{"compound": "vacancy-compensated Gd-doped ZrO2 in the antipolar Pbca structure, 12.5% Gd on cation sites, 3.12% V_O on O sites", "system": "stress-free, one quasi-random Zr28Gd4O62 cell", "method": "r²SCAN+rVV10", "effective number of nearest neighbors of Gd": 6.8, "mean bond length at Gd sites [Å]": 2.321, "effective number of nearest neighbors of Zr": 6.6, "mean bond length at Zr sites [Å]": 2.142, "effective number of nearest neighbors of O": 3.4, "mean bond length at O sites [Å]": 2.154}
{"compound": "t-phase Hf0.5Zr0.5O2 (P42/nmc) with 6.25% Gd (cation-site basis) and 1.56% compensating O vacancies (O-site basis)", "system": "clamped to the polar phase's (001) plane at +2% biaxial strain, in its own lowest orientation, one quasi-random Hf15Zr15Gd2O63 cell", "method": "r²SCAN+rVV10", "remark": "the tetragonal cell is distorted, and is tetragonal only on average", "effective number of nearest neighbors of Gd": 6.6, "mean bond length at Gd sites [Å]": 2.306, "effective number of nearest neighbors of Hf": 6.4, "mean bond length at Hf sites [Å]": 2.115, "effective number of nearest neighbors of Zr": 6.5, "mean bond length at Zr sites [Å]": 2.132}
{"compound": "polar orthorhombic (Pca21) Hf0.5Zr0.5O2 with Gd on 3.12% of the cation sites and Ta on 3.12% of the cation sites", "system": "stress-free, one quasi-random Hf15Zr15GdTaO64 cell", "method": "r²SCAN+rVV10", "effective number of nearest neighbors of Gd": 6.8, "mean bond length at Gd sites [Å]": 2.286, "effective number of nearest neighbors of Hf": 6.8, "mean bond length at Hf sites [Å]": 2.134, "effective number of nearest neighbors of Zr": 6.7, "mean bond length at Zr sites [Å]": 2.144}
{"compound": "tetragonal P42/nmc phase of ZrO2 with Gd (6.25% of cation sites) and Ti (3.12% of cation sites), charge-balanced by vacancies on 1.56% of the O sublattice", "system": "stress-free, one quasi-random Zr29Gd2TiO63 cell", "method": "r²SCAN+rVV10", "effective number of nearest neighbors of Gd": 7.9, "mean bond length at Gd sites [Å]": 2.347, "effective number of nearest neighbors of Zr": 6.7, "mean bond length at Zr sites [Å]": 2.155, "effective number of nearest neighbors of Ti": 4.2, "mean bond length at Ti sites [Å]": 1.880}
{"compound": "tetragonal P42/nmc phase of ZrO2 with Gd (6.25% of cation sites) and Sc (6.25% of cation sites), charge-balanced by vacancies on 3.12% of the O sublattice", "system": "stress-free, one quasi-random Zr28Gd2Sc2O62 cell", "method": "r²SCAN+rVV10", "effective number of nearest neighbors of Gd": 7.9, "mean bond length at Gd sites [Å]": 2.349, "effective number of nearest neighbors of Zr": 6.8, "mean bond length at Zr sites [Å]": 2.157, "effective number of nearest neighbors of Sc": 6.2, "mean bond length at Sc sites [Å]": 2.159}
{"compound": "antipolar orthorhombic HfO2 (space group Pbca) in which gadolinium and cerium substitute for 6.25% and 3.12% of the cations, respectively, and 1.56% of the oxygen sites are left empty to compensate", "system": "stress-free, one quasi-random Hf29Gd2CeO63 cell", "method": "r²SCAN+rVV10", "effective number of nearest neighbors of Gd": 6.7, "mean bond length at Gd sites [Å]": 2.304, "effective number of nearest neighbors of Hf": 6.7, "mean bond length at Hf sites [Å]": 2.131, "effective number of nearest neighbors of Ce": 6.7, "mean bond length at Ce sites [Å]": 2.279}
{"compound": "polar Pca2₁ phase of ZrO2 with 6.25 cat.% Gd and compensating vacancies on 1.56% of O sites", "system": "(001) film at +2% biaxial strain, one quasi-random Zr30Gd2O63 cell", "method": "r²SCAN+rVV10", "effective number of nearest neighbors of Gd": 6.9, "mean bond length at Gd sites [Å]": 2.342, "effective number of nearest neighbors of Zr": 6.5, "mean bond length at Zr sites [Å]": 2.153, "effective number of nearest neighbors of O": 3.3, "mean bond length at O sites [Å]": 2.160}
{"compound": "antipolar orthorhombic (Pbca) ZrO2 with Gd on 3.12% of the cation sites and Ta on 3.12% of the cation sites", "system": "stress-free, one quasi-random Zr30GdTaO64 cell", "method": "r²SCAN+rVV10", "effective number of nearest neighbors of Gd": 6.9, "mean bond length at Gd sites [Å]": 2.294, "effective number of nearest neighbors of Zr": 6.8, "mean bond length at Zr sites [Å]": 2.150, "effective number of nearest neighbors of Ta": 6.7, "mean bond length at Ta sites [Å]": 2.051}
{"compound": "vacancy-compensated Gd-doped Hf0.5Zr0.5O2 in the antipolar Pbca structure, 18.8% Gd on cation sites, 4.69% V_O on O sites", "system": "stress-free, one quasi-random Hf13Zr13Gd6O61 cell", "method": "r²SCAN+rVV10", "remark": "the antipolar phase is strongly distorted; a more distorted form of the stress-free antipolar phase is lower", "effective number of nearest neighbors of Gd": 6.7, "mean bond length at Gd sites [Å]": 2.325, "effective number of nearest neighbors of Hf": 6.5, "mean bond length at Hf sites [Å]": 2.129, "effective number of nearest neighbors of Zr": 6.6, "mean bond length at Zr sites [Å]": 2.143}
{"compound": "tetragonal (P42/nmc) Hf0.5Zr0.5O2 with Gd on 6.25% of the cation sites and F on 3.12% of the anion sites", "system": "stress-free, one quasi-random Hf15Zr15Gd2O62F2 cell", "method": "r²SCAN+rVV10", "effective number of nearest neighbors of Gd": 7.6, "mean bond length at Gd sites [Å]": 2.329, "effective number of nearest neighbors of Hf": 6.4, "mean bond length at Hf sites [Å]": 2.128, "effective number of nearest neighbors of Zr": 6.8, "mean bond length at Zr sites [Å]": 2.158}
{"compound": "antipolar orthorhombic (Pbca) Hf0.5Zr0.5O2 with Gd on 3.12% of the cation sites and F on 1.56% of the anion sites", "system": "stress-free, one quasi-random Zr16Hf15GdO63F cell", "method": "r²SCAN+rVV10", "effective number of nearest neighbors of Gd": 7.0, "mean bond length at Gd sites [Å]": 2.277, "effective number of nearest neighbors of Hf": 6.9, "mean bond length at Hf sites [Å]": 2.135, "effective number of nearest neighbors of Zr": 6.8, "mean bond length at Zr sites [Å]": 2.150}
{"compound": "tetragonal P42/nmc phase of Hf0.5Zr0.5O2 with Gd (3.12% of cation sites) and Ga (3.12% of cation sites), charge-balanced by vacancies on 1.56% of the O sublattice", "system": "stress-free, one quasi-random Hf15Zr15GdGaO63 cell", "method": "r²SCAN+rVV10", "effective number of nearest neighbors of Gd": 7.8, "mean bond length at Gd sites [Å]": 2.348, "effective number of nearest neighbors of Hf": 6.5, "mean bond length at Hf sites [Å]": 2.132, "effective number of nearest neighbors of Zr": 6.5, "mean bond length at Zr sites [Å]": 2.142}